DFT results

Task: estimate the harmonic transition-state theory on r²SCAN+rVV10//rev-vdW-DF2 result for the reaction Ru(EtCp)2* → Ru(EtCp)* + (EtCp)* on Ru(0001) precovered with 7.5 O per nm² (1.59 nm² cell) (remark: the same calculation in rev-vdW-DF2 missed its lab check on clean surfaces' barriers; DFT didn't follow the whole path; may be too fast, as any rise to the separated fragments isn't counted).
Answer: base-10 logarithm of the forward reaction rate constant in s⁻¹ at 200 °C -6.2, base-10 logarithm of the forward reaction rate constant in s⁻¹ at 300 °C -2.8, base-10 logarithm of the forward reaction rate constant in s⁻¹ at 400 °C -0.4 and log₁₀ of the reaction probability per gas-surface collision at 300 °C, without blocking by the layer -6.8